| Crystal | Symmetry | Case | Functional | Remark | Result | experiment |
|---|---|---|---|---|---|---|
| IrSi2 | I4/mcm, #140 | - | LDA | - | DOS within ~0.2 eV of EF 0.290 states/eV per atom | - |
| Sc2TeSe | P63/mmc, #194 | - | PBEsol | - | DOS within ~0.2 eV of EF 0.373 states/eV per atom; shear modulus (VRH average) 44.53 GPa; polycrystalline Young's modulus (Hill) 113.2 GPa; single-crystal elastic constant C11 119.8 GPa; single-crystal elastic constant C12 57.39 GPa; single-crystal elastic constant C13 63.62 GPa | - |
| MgGa5 | P-62m, #189 | - | r2SCAN | doubtful | DOS within ~0.2 eV of EF 0.339 states/eV per atom | - |
| Nb2RhNiCu2Al2 | P-4m2 | - | LDA | - | DOS within ~0.2 eV of EF 0.418 states/eV per atom | - |
| In2AgSn2 | P-3m1, #164 | - | optB88-vdW | - | DOS within ~0.2 eV of EF 0.431 states/eV per atom | - |
| C16 Zr2Ni | I4/mcm, #140 | - | optB86b-vdW | - | DOS within ~0.2 eV of EF 1.051 states/eV per atom | - |
| PtNO2F6 | Cmmm, #65 | at 1 GPa | r2SCAN+D3(BJ) | - | DOS within ~0.2 eV of EF 0.534 states/eV per atom; spin polarization around the Fermi energy -93.91 %; maximum site-projected spin moment 0.419 Bohr magnetons | - |
| Ti6Al2C | Fm-3m, #225 | - | PBEsol | - | DOS within ~0.2 eV of EF 1.256 states/eV per atom; spin polarization around the Fermi energy -29.74 %; shear modulus (VRH average) 38.24 GPa; polycrystalline Young's modulus (Hill) 104.8 GPa; single-crystal elastic constant C11 153.3 GPa; single-crystal elastic constant C12 125.8 GPa | - |
| PdNi2InSb | P3m1, #156 | - | LDA | - | DOS within ~0.2 eV of EF 0.512 states/eV per atom | - |
| ScPdNi4 | F-43m, #216 | -3% uniaxial strain along [110] | SG4 | - | DOS within ~0.2 eV of EF 1.146 states/eV per atom; E(ε) − E(0) 9.070 meV per atom; uniaxial normal stress (compression negative) -7.840 GPa | - |
| WRu4Al3 | I4/mmm, #139 | -2.25% uniaxial strain along [100] | WC | - | DOS within ~0.2 eV of EF 0.330 states/eV per atom | - |
| InGa3NAs3 | Pm, #6 | +2% biaxial strain in the (010) plane | TM | - | DOS within ~0.2 eV of EF 0.064 states/eV per atom | - |
| NbGe2 | I4/mmm, #139 | - | PBEsol | - | DOS within ~0.2 eV of EF 0.309 states/eV per atom; average electron speed at the Fermi level 6.906 10⁵ m/s; shear modulus (VRH average) 124.3 GPa; polycrystalline Young's modulus (Hill) 294.3 GPa; single-crystal elastic constant C11 248.4 GPa; single-crystal elastic constant C12 125.5 GPa | - |
| rock-salt HfC | - | - | PBEsol | - | DOS within ~0.2 eV of EF 0.144 states/eV per atom; isotropically averaged Drude plasma energy 3.549 eV; ρ0λ averaged over transport directions 27.08 10⁻¹⁶ Ω m² | - |
| trigonal BaSi2 | - | - | r2SCAN | - | DOS within ~0.2 eV of EF 0.279 states/eV per atom; average electron speed at the Fermi level 5.681 10⁵ m/s; isotropically averaged Drude plasma energy 3.371 eV; free-carrier plasma energy in the ab plane 3.601 eV; intraband plasma frequency ωp (E ∥ c) 2.856 eV; ρ0λ averaged over transport directions 29.12 10⁻¹⁶ Ω m² | - |
| FeCo3Ga4 | P4/mmm, #123 | - | PBEsol | doubtful | DOS within ~0.2 eV of EF 0.567 states/eV per atom; spin polarization around the Fermi energy -19.31 % | - |
| BaCa2LaIr | P4/mmm | on the lattice of BaCa2LaNi | r2SCAN+rVV10 | - | DOS within ~0.2 eV of EF 0.779 states/eV per atom | - |
| CuGeAsS | R3m, #160 | on the lattice of CuGeAsSe | rVV10 | - | DOS within ~0.2 eV of EF 0.110 states/eV per atom | - |
| BaSrZn4In2Ga2 | Amm2 | on the lattice of BaSrMg4In2Ga2 | r2SCAN+rVV10+SOC | - | DOS within ~0.2 eV of EF 0.312 states/eV per atom | - |
| BaIn2 | Imma, #74 | +1.5% biaxial strain in the (001) plane | WC | - | DOS within ~0.2 eV of EF 0.212 states/eV per atom; E(ε) − E(0) 2.697 meV per atom; ⟨σ∥⟩ (tension positive) 0.879 GPa | - |
| L21 MnCo2Sn | - | - | HSE06 | - | DOS within ~0.2 eV of EF 0.581 states/eV per atom; spin polarization around the Fermi energy -61.57 %; maximum site-projected spin moment 4.091 Bohr magnetons | ordered moment = 3.6 μB (L2_1, for Mn) |
| CaVPt2Sn | I-4m2, #119 | - | r2SCAN | - | DOS within ~0.2 eV of EF 0.655 states/eV per atom | - |
| TaBS | R-3m, #166 | on the lattice of TaBSe | vdW-DF2 | - | DOS within ~0.2 eV of EF 0.160 states/eV per atom | - |
| Pt5Au | P4/mmm, #123 | -2.4% biaxial strain in the (001) plane | BEEF-vdW | - | DOS within ~0.2 eV of EF 1.475 states/eV per atom; ⟨σ∥⟩ (tension positive) -5.085 GPa | - |
| Y3SbBi2 | P-3m1 | - | PBEsol | - | DOS within ~0.2 eV of EF 0.156 states/eV per atom | - |
| HfIn6 | Fm-3m, #225 | - | LDA | - | DOS within ~0.2 eV of EF 0.430 states/eV per atom | - |
| BaAlGaSn2 | I-4m2, #119 | - | HSE06 | - | DOS within ~0.2 eV of EF 0.406 states/eV per atom | - |
| LaYCo | Immm, #71 | at 8 GPa | HSE06 | doubtful: the average over energy may be far from the value at the Fermi level itself, and can even change the other way | DOS within ~0.2 eV of EF 0.633 states/eV per atom | - |
| Ni3Sb | I4/mmm, #139 | - | r2SCAN+rVV10 | - | DOS within ~0.2 eV of EF 0.715 states/eV per atom; average electron speed at the Fermi level 4.110 10⁵ m/s | - |
| Hf5AlN4 | I4/m, #87 | at 6 GPa | HSE06 | - | DOS within ~0.2 eV of EF 0.254 states/eV per atom | - |
| Mo2GeSi3 | Amm2, #38 | - | rev-vdW-DF2 | - | DOS within ~0.2 eV of EF 0.103 states/eV per atom | - |
| Lu2RhNi | P4/mmm, #123 | - | LDA | doubtful | DOS within ~0.2 eV of EF 0.479 states/eV per atom | - |